InGaSbBi [R3m, No. 160] by PBEsol -> near-Fermi-level density of states (DOS, window half-width ≈ 0.4 eV) 0.123 states/eV per atom
Ti₈Mo₄CN₃ [P3̄m1, No. 164], at 4 GPa by PBEsol -> near-Fermi-level density of states (DOS, window half-width ≈ 0.4 eV) 0.849 states/eV per atom
Pb₂Cd₃ZnSe₆ [P4/mmm, No. 123], at 0.5 GPa by PBEsol -> near-Fermi-level density of states (DOS, window half-width ≈ 0.4 eV) 0.197 states/eV per atom
TaVN2 [P3m1] by LDA (VWN) -> near-Fermi-level density of states (DOS, window half-width ≈ 0.4 eV) 0.572 states/eV per atom
SiN₂O₇ [P6₃/m, No. 176] by revTPSS (remark: doubtful) -> near-Fermi-level density of states (DOS, window half-width ≈ 0.4 eV) 0.376 states/eV per atom
TiCrC2 [R-3m] by revPBE (remark: doubtful) -> near-Fermi-level density of states (DOS, window half-width ≈ 0.4 eV) 0.580 states/eV per atom
Ag₉InSb₂ [P6̄m2, No. 187] by PBE -> near-Fermi-level density of states (DOS, window half-width ≈ 0.4 eV) 0.325 states/eV per atom
TaNbP₂ [P3m1, No. 156] by PBE -> near-Fermi-level density of states (DOS, window half-width ≈ 0.4 eV) 0.586 states/eV per atom
Mo₃ReS₈ [Imm2, No. 44], -1.5% uniaxial strain along [100] by GFN1-xTB (tight binding) (remark: doubtful: it relaxed to a cell whose proportions differ from the given one's by over 8%) -> near-Fermi-level density of states (DOS, window half-width ≈ 0.4 eV) 0.235 states/eV per atom, strain energy per atom 1.353 meV/atom, axial stress under uniaxial loading (tensile positive) -1.667 GPa
ZrTiV₂Co₄Si₄ [Pm, No. 6], +2% biaxial strain in the (001) plane by PBEsol -> near-Fermi-level density of states (DOS, window half-width ≈ 0.4 eV) 0.843 states/eV per atom
Au₂CuSn₃ [P6₃/mmc, No. 194], -1.5% biaxial strain in the (0001) plane by PBEsol -> near-Fermi-level density of states (DOS, window half-width ≈ 0.4 eV) 0.336 states/eV per atom, strain energy per atom 5.325 meV/atom, ⟨σ∥⟩ (tension positive) -2.547 GPa
WTi3O8 [C2/m], +2.25% biaxial strain in the (010) plane by PBE -> near-Fermi-level density of states (DOS, window half-width ≈ 0.4 eV) 0.467 states/eV per atom, spin polarization around the Fermi energy 23.78 %, largest atomic spin magnetic moment 0.362 μB, strain energy per atom 11.54 meV/atom, ⟨σ∥⟩ (tension positive) 7.538 GPa
Re₄Se₅S₃ [Cm, No. 8] by rev-vdW-DF2 -> near-Fermi-level density of states (DOS, window half-width ≈ 0.4 eV) 0.454 states/eV per atom
Si₇C₄Ge₃ [R3m, No. 160], -2.25% biaxial strain in the (0001) plane by r2SCAN -> near-Fermi-level density of states (DOS, window half-width ≈ 0.4 eV) 0.237 states/eV per atom
MnFe₂Pd₄Ni₅ [Pmm2, No. 25], +1% biaxial strain in the (001) plane by r2SCAN -> near-Fermi-level density of states (DOS, window half-width ≈ 0.4 eV) 0.553 states/eV per atom, spin polarization around the Fermi energy -50.52 %, largest atomic spin magnetic moment 3.789 μB
CSi₂ [P3m1, No. 156] by r2SCAN -> near-Fermi-level density of states (DOS, window half-width ≈ 0.4 eV) 0.183 states/eV per atom
W₂TiVO₈ [Pmmm, No. 47] by PBE (remark: doubtful) -> near-Fermi-level density of states (DOS, window half-width ≈ 0.4 eV) 0.610 states/eV per atom
W₂V₂S₅Te₃ [Cm, No. 8], -2.4% biaxial strain in the (100) plane by rev-vdW-DF2 (remark: doubtful) -> near-Fermi-level density of states (DOS, window half-width ≈ 0.4 eV) 0.498 states/eV per atom
HfNbZr2S8 [C222] by GFN1-xTB (tight binding) -> near-Fermi-level density of states (DOS, window half-width ≈ 0.4 eV) 0.557 states/eV per atom
Ruddlesden-Popper Sr3Mo2O7 [I4/mmm] by TPSS -> near-Fermi-level density of states (DOS, window half-width ≈ 0.4 eV) 0.369 states/eV per atom
ThGa [Pnma, No. 62], +1.5% uniaxial strain along [001] by PBEsol -> near-Fermi-level density of states (DOS, window half-width ≈ 0.4 eV) 0.882 states/eV per atom, strain energy per atom 2.120 meV/atom, axial stress under uniaxial loading (tensile positive) 1.805 GPa
Co₂Ir [I4/mmm, No. 139] by PBEsol -> near-Fermi-level density of states (DOS, window half-width ≈ 0.4 eV) 1.344 states/eV per atom, largest atomic spin magnetic moment 1.479 μB
W₅Mo₂N₇ [P6̄m2, No. 187], at 2 GPa by r2SCAN -> near-Fermi-level density of states (DOS, window half-width ≈ 0.4 eV) 0.511 states/eV per atom
Ti2Re2SSe7 [P3m1] by r2SCAN+D3(BJ) -> near-Fermi-level density of states (DOS, window half-width ≈ 0.4 eV) 0.617 states/eV per atom
W₃MoSe₂Te₆ [Pm, No. 6], +1% biaxial strain in the (001) plane by optB88-vdW -> near-Fermi-level density of states (DOS, window half-width ≈ 0.4 eV) 0.298 states/eV per atom
Ta₃Nb₂VN₆ [P3, No. 143] by LDA -> near-Fermi-level density of states (DOS, window half-width ≈ 0.4 eV) 0.160 states/eV per atom
HfTa₄W₂C₇ [R3m, No. 160], +1.5% biaxial strain in the (0001) plane, other dimensions held by PBEsol -> near-Fermi-level density of states (DOS, window half-width ≈ 0.4 eV) 0.347 states/eV per atom, strain energy per atom 11.44 meV/atom, ⟨σ∥⟩ (tension positive) 11.10 GPa
MgCuO₂ [Ama2, No. 40] by r2SCAN -> near-Fermi-level density of states (DOS, window half-width ≈ 0.4 eV) 0.409 states/eV per atom, spin polarization around the Fermi energy -85.69 %, largest atomic spin magnetic moment 0.633 μB
Nb₃VSe₄Te₄ [P3m1, No. 156], +2% biaxial strain in the (10-10) plane by PBEsol -> near-Fermi-level density of states (DOS, window half-width ≈ 0.4 eV) 0.730 states/eV per atom, spin polarization around the Fermi energy -3.52 %, largest atomic spin magnetic moment 0.796 μB
W₂MoSe₉ [Cmmm, No. 65] by LAK -> near-Fermi-level density of states (DOS, window half-width ≈ 0.4 eV) 0.724 states/eV per atom
NbPt₃S₆Se₂ [P2/m, No. 10], -3% biaxial strain in the (100) plane, other dimensions held by GFN1-xTB (tight binding) -> near-Fermi-level density of states (DOS, window half-width ≈ 0.4 eV) 0.643 states/eV per atom, strain energy per atom 11.86 meV/atom, ⟨σ∥⟩ (tension positive) -4.137 GPa
Hf₃Nb₂O₁₀ [I4/mmm, No. 139], +2.4% biaxial strain in the (001) plane by PBEsol (remark: doubtful: the average over energy may be far from the value at the Fermi level itself, and can even change the other way) -> near-Fermi-level density of states (DOS, window half-width ≈ 0.4 eV) 0.500 states/eV per atom